Computed values

crystal; symmetry; theory; result
Fe3CoAl4; P4/mmm; r²SCAN, from the optical spectrum; plasma frequency ωp of the free electrons 2.79 eV
ZrP2Se6; R3; r²SCAN+rVV10; total magnetic moment per atom 0.0 μB per atom
AuNb2Se6; C2/m; r²SCAN+rVV10, from the Fermi surface; average plasma frequency ωp 2.18 eV
BaH(OH); P4/nmm; r²SCAN, from the elastic constants; "longitudinal elastic wave velocity of the polycrystalline aggregate 4.15 km/s; shear-wave speed in the polycrystal 2.31 km/s; Debye temperature θD calculated from elastic constants 313 K"